[DD-PBE0 on HSE06 geometries] 4H-SiC, nickel dopant on a silicon site (Ni_Si), 4H polytype, charge -2, spin 1, on the hexagonal site of Si, about C3v symmetry, nucleus: Ni with 4 C at 2.01 to 2.03 Å, part of the defect and with the most spin (remark: not checked against measurements): nickel-61 quadrupolar coupling constant C_Q = -46.9 MHz